{"formula": "amorphous In-Ga oxide (In:Ga = 2:1)", "case": "In atom (bonded to 6 O at 2.06 to 2.44 Å), defect-free, quenched sample 7", "xc": "LAK on r2SCAN geometries", "remark": "such values missed their lab check, which had only other elements; a learned potential made the glass", "¹¹⁵In quadrupole coupling C_Q (eQV_zz/h) [MHz]": -182}
{"formula": "gaseous Zn(nPr)", "case": "name: propylzinc", "xc": "binary-encounter-Bethe (BEB) theory on G0W0 levels//ωB97X-D3(BJ)", "remark": "this method missed its lab check", "peak total electron-impact ionisation cross-section [Å²]": 12.5}
{"formula": "non-crystalline Ga-Zn oxide of metal composition Ga:Zn = 1:5", "case": "Zn atom (bonded to 4 O; 2.63 Å from the defect) at interstitial H (charge +1; as a hydroxyl; nearest metals Zn at 2.4 Å, Zn at 2.5 Å, Zn at 2.5 Å, Zn at 2.6 Å and Zn at 2.6 Å)", "xc": "r2SCAN", "remark": "such values missed their lab check; a learned potential made the glass", "nuclear quadrupole coupling constant C_Q of ⁶⁷Zn [MHz]": 17.5, "asymmetry parameter of the nuclear quadrupole interaction": 0.50}
{"formula": "XeF2 on the bare (111) surface of bixbyite Y2O3", "case": "coverage 0.52 per nm², reacted: split into Xe (on Y) and 2 × F (on Y), 2 Xe-F bonds opened", "xc": "rev-vdW-DF2//r2SCAN+rVV10", "remark": "not checked against measurements; other products may be lower", "adsorption energy of the reacted state relative to the gas-phase molecule (negative if exothermic) [eV]": -4.09}
{"formula": "clean surface of HfO2 in the amorphous phase", "case": "C atom (in C2H5O; bonded to 2 H, O and C) of reacted EtOH (split into C2H5O (on Hf) and H (on O)), adsorbed at a surface density of 0.84 × 10¹⁴ per cm²", "xc": "HSE06 ΔSCF on r2SCAN+rVV10 geometries", "remark": "not checked against measurements; one small patch, and a learned potential made the glass; other products may be lower", "C 1s XPS binding-energy shift from gaseous ethanol C bonded to 2 H, O and C [eV]": -0.71}
{"formula": "α-cristobalite SiO2(101) with 4.9 single silanols per nm²", "case": "band of the rock of CH3 bonded to Si (the 3rd highest in wavenumber of 4 such; one mode per cell) at the reacting site after the step O-H* + SiMe3Cl → O-SiMe2Cl* + CH4, 1.6 nm² cell", "xc": "r2SCAN+rVV10", "remark": "the product may have lower forms", "fraction of the band's vibrational character from the assigned motion [%]": 78}
{"formula": "4H-SiC", "sg": "P6_3mc, #186", "case": "Ta interstitial, 4H polytype, +3 charge state, defect concentration 1×10²⁰ cm⁻³, free-carrier scattering neglected", "xc": "r2SCAN + T-matrix and Boltzmann transport", "remark": "this method missed its lab check on dopants that give free carriers; the defect's scattering is probably a little low", "⟨τph-def⁻¹⟩ at 2 THz (IFC perturbation only) [ns⁻¹]": 0.37, "⟨τph-def⁻¹⟩ at 3 THz (IFC perturbation only) [ns⁻¹]": 2.3, "⟨τph-def⁻¹⟩ at 4 THz (IFC perturbation only) [ns⁻¹]": 9.8, "⟨τph-def⁻¹⟩ at 6 THz (IFC perturbation only) [ns⁻¹]": 130, "⟨τph-def⁻¹⟩ at 8 THz (IFC perturbation only) [ns⁻¹]": 170, "⟨τph-def⁻¹⟩ at 12 THz (IFC perturbation only) [ns⁻¹]": 210}
{"formula": "GeS2 in the amorphous state", "case": "reaction Ge-S + H2 → Ge-H + H-S of one molecule with one Ge-S bond, for one 2.33 Å Ge–S bond chosen for its low-energy transition state, attacked Ge coordinated by 4 S, leaving S by 3 Ge, Ge–S–Ge angles 76° and 81° to that bond", "xc": "r2SCAN+rVV10", "remark": "a learned potential made the glass; a higher saddle may lie on the way", "zero-point correction to ETS, with the free gas and the empty glass as reference [eV]": 0.11}
{"formula": "Si(110) with an on-top H monolayer (one per top Si) in which F replaces H at an areal density of 2.4 nm⁻²", "case": "recoil ejection of SiF from the surface, center-of-mass impulse on SiF along the outward normal, with its Si atom 1.31 Å below the highest atom and 3 Si-Si bonds to the substrate, cell area 1.25 nm², T = 0 K", "xc": "RPBE on r2SCAN geometries", "remark": "the same calculation in r2SCAN missed its lab check on differences between elements' cohesive energies", "ΔE for removal of neutral SiF to infinity (all atoms frozen) [eV]": 5.80}
{"formula": "O-covered cubic TaN(100) at a coverage of 20.8 O atoms/nm², starting from the clean surface", "case": "removal of one surface atom as TaO2(g), 0.77 nm^2 surface supercell", "xc": "RPBE//r2SCAN+rVV10", "remark": "not checked against measurements; a rebuilt layer, which a real surface needn't reach; an upper bound; r2SCAN+rVV10's magnetism here may be an artefact; the slab may be too thin; the starting surface has a lower form", "ΔE_removal at the most favorable site found, with any ligands drawn from the surface [eV]": 7.18}
{"formula": "InP", "sg": "F-43m, #216", "case": "Al substituting for In at the P core of a 90° Shockley partial, Burgers vector 1/6⟨112⟩, line along ⟨110⟩, glide plane (111), core structure: glide set, with the double-period reconstruction, one defect per 16.7 Å of line", "xc": "HSE06 on r2SCAN geometries", "remark": "not checked against measurements", "most stable charge state at the dislocation core with the Fermi level at mid-gap [e]": 0.00, "most stable charge state in the bulk with the Fermi level at mid-gap [e]": 0.00}
{"formula": "amorphous In-Ga-Zn oxide (In:Ga:Zn = 3:1:2)", "case": "O atom (bonded to 1 In and 2 Ga; 3.21 Å from the defect) at interstitial H (charge +1; as a hydroxyl; nearest metals Zn at 2.3 Å, Zn at 2.5 Å, Zn at 2.8 Å, Ga at 3.1 Å and Zn at 3.1 Å)", "xc": "HSE06 on r2SCAN geometries", "remark": "such values missed their lab check; a learned potential made the glass", "¹⁷O C_Q [MHz]": 5.96}
{"formula": "GaAs", "sg": "F-43m, #216", "case": "Ga-site Zn at the Ga core of the 90° Lomer dislocation, Burgers vector 1/2⟨110⟩, line along ⟨110⟩, glide plane (001), core structure: 5/7 ring, one defect per 16.0 Å of line", "xc": "r2SCAN", "remark": "the crystal between the cell's cores is strongly sheared", "nearest-neighbour distance of Zn in the bulk, charge state -1 [Å]": 2.43, "Löwdin partial charge of Zn in the bulk for the -1 charge state [e]": 1.26}
{"formula": "gas-phase addition pathway from MoO2Cl2 + HF to MoO(OH)Cl2F", "xc": "transition-state theory with Eckart tunneling on CCSD(T)//ωB97X-D3(BJ)", "remark": "not checked against measurements; may be far slower at low pressure; its basis overbinds saddles with such heavy atoms, so the barrier is probably too low", "log₁₀ of the rate coefficient in cm³ molecule⁻¹ s⁻¹ at 100 °C in the high-pressure limit": -23.2, "log₁₀ of the rate coefficient in cm³ molecule⁻¹ s⁻¹ at 200 °C in the high-pressure limit": -21.1, "log₁₀ of the rate coefficient in cm³ molecule⁻¹ s⁻¹ at 300 °C in the high-pressure limit": -19.7, "log₁₀ of the rate coefficient in cm³ molecule⁻¹ s⁻¹ at 400 °C in the high-pressure limit": -18.7}
{"formula": "wurtzite GaN", "sg": "P63mc", "case": "S on N's site next to a vacancy of Ga, net spin 2 μB at charge 0 and 1 μB at charge -1", "xc": "r2SCAN + one-dimensional multiphonon theory with HSE06 coupling", "remark": "the carrier moves to other atoms on the way, and a lower barrier may exist; other routes probably dominate; such values missed their lab check badly, and real capture can be far faster", "direct nonradiative multiphonon hole capture cross section at T = 300 K, initial charge state -1 [cm²]": 1.5e-17}
{"formula": "Sb interstitial in a-La2O3", "case": "charge state +5, ground-state site in each structural model, averaged over models", "xc": "r2SCAN", "remark": "this method missed its lab check; a learned potential made the glass; charge or spin leaves the guest in some cells; an electronic state is unsure", "nearest-neighbor distance of Sb [Å]": 1.97}